HSE06-D3(BJ)//r2SCAN+rVV10 predicts that the ligand transfer Cl* + HCOOH → HCOO* + HCl, which hands HCOO to a top Hf atom (originally bonded to 4 O and 3 Cl) on chlorine-terminated m-HfO2(-111) with a Cl surface density of 9.2 nm⁻² (1.31 nm² cell) (remark: not checked against measurements; a far lower form of the product probably exists; includes a rearrangement after desorption; includes the strain of a crowded layer; the product has a lower form) has a desorption energy of the gaseous product of -0.16 eV.

HSE06-D3(BJ)//r2SCAN+rVV10 predicts that the etch step (*O)2Si(OH)2 + H2O(g) + H2O(g) → (*O)Si(OH)3 + *OH + H2O(g) (H2O breaking the Si-O back bond, with a second H2O as the proton's relay; once the site has reacted with 1 H2O) on amorphous SiO2 with 1.4 free OH per nm² (at the Si that starts bonded to O at 1.61, O at 1.62, O at 1.63 and O at 1.63 Å, whose 1.63 Å bond breaks, 1.45 nm² cell) (remark: not checked against measurements; a better way to the gas may need less; one patch of a glass that a learned potential made; one site of one small amorphous model; the surface is metastable, as it has a lower form) has a desorption energy of the gaseous product of 0.46 eV.

HSE06-D3(BJ)//r2SCAN+rVV10 predicts that the etch step (*N)2(*NH)SiF + HF(g) + HF(g) → (*N)(*NH)SiF2 + *NH + HF(g) (HF breaking the Si-N back bond (to *N), with a second HF as the proton's relay) on amorphous Si3N4 with NH2 and NH surface densities of 4.3 and 4.3 nm⁻² (at the Si that starts bonded to F at 1.61, N at 1.70, N at 1.78 and N at 1.82 Å, whose 1.78 Å bond breaks, 1.16 nm² cell) (remark: not checked against measurements; a better way to the gas may need less; its edge-sharing tetrahedra may be unusually reactive; one patch of a glass that a learned potential made; one site of one small amorphous model; the surface is metastable, as it has a lower form) has a desorption energy of the gaseous product of 0.51 eV.

r2SCAN+rVV10 gives the etch step *RuF2 + *F → RuF3(g) (the Ru is an adatom, and takes F from the terrace) on Ru(10-10) + 4.4 F nm⁻² (terrace) (0.92 nm² cell) (remark: not checked against measurements; its electronic state is in doubt; r2SCAN+rVV10's magnetism here may be an artefact; the open-shell product is less sure) a desorption energy of the gaseous product of 4.71 eV.

HSE06-D3(BJ)//r2SCAN+rVV10 predicts that the reaction Si-H* + Sn(iPr)(NMe2)3 → Si-Sn(iPr)(NMe2)2* + HNMe2 (ligand exchange on a hydrogen-ended surface) on H-saturated Si(100)-2×1 (two H per dimer, one on each Si) (1.18 nm² cell) (remark: not checked against measurements; includes a rearrangement after desorption) has a desorption energy of the gaseous product of -0.43 eV.

HSE06-D3(BJ)//r2SCAN+rVV10 gives the etch step *Zn + *OH + HI(g) → *Zn-I + H2O(g) (HI turning OH into H2O) on wurtzite-phase ZnO(0001) with a bridging OH density of 5.6 nm⁻² (1.08 nm² cell) (remark: not checked against measurements; a better way to the gas may need less; the polar slab has an unscreened field) a desorption energy of the gaseous product of 1.10 eV.

r2SCAN+rVV10 gives the etch step (*Si)SiH3 + *Ge-H → *Si-*Ge + SiH4(g) (SiH4 leaving, with a neighbour's H; once the site has reacted with 2 H2) on (100) surface of Si0.5Ge0.5 in the 2×1 reconstruction with one H at each end of every dimer (at the Si that starts bonded to H at 1.48, H at 1.49, H at 1.49 and Si at 2.35 Å, whose 2.35 Å bond breaks, 1.22 nm² cell) (remark: this method missed its lab check on desorption; a better way to the gas may need less; may include the relief of strain in an etched pit; one random arrangement of the alloy) a desorption energy of the gaseous product of 0.18 eV.

r2SCAN+rVV10 gives the etch step *NH2 + *NH → *N + NH3(g) (NH3 forming from NH2 and a neighbouring NH; once the site has reacted with 3 HCl) on bare cubic TaN(100), distorted (1.54 nm² cell) (remark: not checked against measurements; a better way to the gas may need less; other bonds change too; the ideal slab's distortion is peculiar to this cell; the reference surface relaxed to a lower form) a desorption energy of the gaseous product of 2.05 eV.

rev-vdW-DF2//r2SCAN+rVV10 predicts that the reaction NH3(g) + CH3* → NH2* + CH4(g) (exchange with a surface group; the molecule's H atom bonds to the surface group's C atom, and the rest of the molecule stays on the surface) at a surface In atom on otherwise clean InN(10-10) (a neighbouring N bears H, 1.61 nm² cell) (remark: not checked against measurements; includes a rearrangement after desorption) has a desorption energy of the gaseous product of -0.15 eV.